Computed values

| compound | case | functional | remark | result |
|---|---|---|---|---|
| decomposition of surface-bound CH3Cl to surface-bound CH3 and chlorine adatom on Mo(110) | - | optB88-vdW//rev-vdW-DF2 | the same calculation in rev-vdW-DF2 missed its lab check | activation energy (E_a) relative to the adsorbed reactant state 0.23 eV; TS energy vs. gas-phase reactant -0.47 eV |
| reaction CH3NH2* → CH3NH* + H* on Si-terminated ZrSi2(021) (axes c < a < b) | - | RPBE//rev-vdW-DF2 | - | activation energy (E_a) relative to the adsorbed reactant state 0.87 eV; TS energy vs. gas-phase reactant 0.42 eV |
| decomposition of surface-bound AlH2Cl to surface-bound AlH2 and chlorine adatom on Cu(111) | - | rev-vdW-DF2 | this method missed its lab check | activation energy (E_a) relative to the adsorbed reactant state 0.49 eV; TS energy vs. gas-phase reactant -1.13 eV |
| cyclo[C(CCH)CHCH(O)CHCH]_ads → cyclo[C(CC)CHCH(O)CHCH]_ads + H_ads at the ruthenium (10-11) surface | - | rev-vdW-DF2 | this method missed its lab check | activation energy (E_a) relative to the adsorbed reactant state 0.71 eV |
| O2_ads → 2 O_ads on Rh(111) (preadsorbed acac, 1.3 nm⁻²) | 1.57 nm² cell, acac: acetylacetonate | RPBE//rev-vdW-DF2 | - | activation energy (E_a) relative to the adsorbed reactant state 0.09 eV; reverse barrier referenced to the products adsorbed separately 2.59 eV |
| decomposition of surface-bound WOCl3 to surface-bound WCl3 and oxygen adatom on W(110) | - | RPBE//rev-vdW-DF2 | the saddle has no imaginary mode on a rigid slab; further bonds break past the saddle | activation energy (E_a) relative to the adsorbed reactant state 0.94 eV |
| Al(CH3)3Cl* → Al(CH3)3* + Cl* step on the Al-terminated γ-TiAl(110) slab | - | rev-vdW-DF2 | this method missed its lab check; only an estimate, as no saddle converged | activation energy (E_a) relative to the adsorbed reactant state 0.41 eV |
| reaction Ti(CH3CH(CH3)O)(NH2)* → Ti(CH3CH(CH3)OH)(NH)* on N/Ti-terminated TiN(100) | - | rev-vdW-DF2 | this method missed its lab check | activation energy (E_a) relative to the adsorbed reactant state 2.45 eV |
| SiI3N(CH3)2(ads) → SiI2N(CH3)2(ads) + I(ads) on Si-terminated tetragonal MoSi2(112) | - | rev-vdW-DF2 | this method missed its lab check | activation energy (E_a) relative to the adsorbed reactant state 0.22 eV; TS energy vs. gas-phase reactant -0.97 eV |
| the reaction CH3NC(CH3)NC* → CH2NC(CH3)NC* + H* on Ir(111) | - | optB88-vdW//rev-vdW-DF2 | the same calculation in rev-vdW-DF2 missed its lab check | activation energy (E_a) relative to the adsorbed reactant state 0.62 eV |
| the reaction Mo(CH3C(CH2)(CH3)N)((CH3)3CN)* → Mo((CH3)3CN)* + CH3C(CH2)(CH3)N* on Mo/N-terminated β-Mo2N(001) | - | rev-vdW-DF2 | this method missed its lab check; the program warned about an electronic state | activation energy (E_a) relative to the adsorbed reactant state 1.52 eV |
| CHNH(ads) → CNH(ads) + H(ads) on Si-terminated tetragonal WSi2(112) | - | r2SCAN+rVV10//rev-vdW-DF2 | the same calculation in rev-vdW-DF2 missed its lab check; the surface itself rearranges; the barrier may be too low, as DFT didn't follow the whole path | activation energy (E_a) relative to the adsorbed reactant state 1.20 eV |